Computed values

Task: estimate the r²SCAN + SOC + Boltzmann transport with a constant mean free path result for CaAuBi (space group P63mc) (r2SCAN-optimized geometry) (remark: the same calculation in r2SCAN missed its lab check; without dispersion, so weakly bound layers or chains may lie too far apart; its Fermi surface is small, so slight doping could change this greatly; the mean Hall coefficient's sign depends on the scattering that is assumed; so anisotropic that a polycrystal's value can lie far from the mean).
Answer: ordinary RH (B ∥ a, B → 0, 295 K) -45.9 ×10⁻¹⁰ m³/C, normal Hall coefficient at 295 K in a weak magnetic field parallel to c (negative for n-type conduction) -94.6 ×10⁻¹⁰ m³/C and orientationally averaged weak-field ordinary Hall coefficient at 295 K -62.1 ×10⁻¹⁰ m³/C

Q: What does DFT-HSE06 give for the oxygen–oxygen complex (O_i–O_i) in A-type La2O3 (minimum-energy configuration at every charge state) (remark: the pair may not be bound; not checked against measurements)?
A: The defect level E(0/-2) − Ev, hydrostatic strain with ΔV/V₀ = -1.5% is 1.922 eV, the defect level E(0/-2) − Ev, hydrostatic strain with ΔV/V₀ = +1.5% is 1.892 eV, the defect level E(0/-2) − Ev, (001) biaxial strain of -2% is 1.952 eV, the defect level E(0/-2) − Ev, (001) biaxial strain of +2% is 1.771 eV, the (0/-2) charge transition level above the VBM at -1% strain under uniaxial stress along [100], most favorable defect orientation is 1.899 eV and the (0/-2) charge transition level above the VBM at +1% strain under uniaxial stress along [100], most favorable defect orientation is 1.906 eV.